First-principles data

aqueous [MoO2F2(OH)(H2O)]⁻, octahedral, singlet by ωB97M-V/SMD//B3LYP-D4 with 12 explicit outer waters → total IAO charge on the outer water molecules -0.14 e
[Ru(C5HF6O2)(H2O)4]²⁺(aq), octahedral, doublet, ligand bound by 2 carbonyl O; ligand, in any protonation state: hexafluoroacetylacetonate by ωB97M-V/SMD//B3LYP-D4 with 12 explicit outer waters → total IAO charge on the outer water molecules 0.72 e
[FeCl3(OH)]²⁻ anion in water, tetrahedral, quintet by ωB97M-V/SMD//B3LYP-D4 with 12 explicit outer waters → total IAO charge on the outer water molecules -0.49 e
[In(H2PO4)(H2O)5]²⁺(aq), octahedral, singlet, ligand bound by 1 phosphoryl O, protonated at phosphoryl O ×2; ligand, in any protonation state: phosphate by ωB97M-V/SMD//B3LYP-D4 with 12 explicit outer waters → total IAO charge on the outer water molecules 0.74 e
aqueous [Sc(NH3)(H2O)7]³⁺, square antiprismatic, singlet by ωB97M-V/SMD//B3LYP-D4 with 12 explicit outer waters → total IAO charge on the outer water molecules 0.75 e
aqueous [Al(C2H3O2)(H2O)5]²⁺, octahedral, singlet, ligand bound by 1 carboxyl O; ligand, in any protonation state: acetate by ωB97M-V/SMD//B3LYP-D4 with 12 explicit outer waters → total IAO charge on the outer water molecules 0.75 e
[Ru(NH2OH)(OH)(H2O)4]²⁺(aq), octahedral, doublet, ligand bound by 1 amine N, protonated at O on N; ligand, in any protonation state: hydroxylamine by ωB97M-V/SMD//B3LYP-D4 with 12 explicit outer waters (remark: a structure keeps a stray imaginary mode) → total IAO charge on the outer water molecules 0.58 e
[Sr(C5H7O2)(H2O)6]+ (solvent: water), dodecahedral, singlet, ligand bound by 2 carbonyl O; ligand, in any protonation state: acetylacetonate by ωB97M-V/SMD//B3LYP-D4 with 12 explicit outer waters → total IAO charge on the outer water molecules 0.26 e
[PbCl(OH)(H2O)2](aq), singlet, see-saw structure by ωB97M-V/SMD//B3LYP-D4 with 12 explicit outer waters → total IAO charge on the outer water molecules -0.07 e
[Ni(C4H5NO4)(H2O)3](aq), octahedral, triplet, ligand bound by 1 amine N and 2 carboxyl O; ligand, in any protonation state: L-aspartate by ωB97M-V/SMD//B3LYP-D4 with 12 explicit outer waters → total IAO charge on the outer water molecules 0.02 e
[LaF4(OH)(H2O)]²⁻ anion in water, singlet state, octahedral geometry by ωB97M-V/SMD//B3LYP-D4 with 12 explicit outer waters → total IAO charge on the outer water molecules -0.55 e
aqueous [MoO3(C2H4NO2)(H2O)]⁻, octahedral, singlet, ligand bound by 1 amine N and 1 carboxyl O; ligand, in any protonation state: glycinate by ωB97M-V/SMD//B3LYP-D4 with 12 explicit outer waters → total IAO charge on the outer water molecules -0.26 e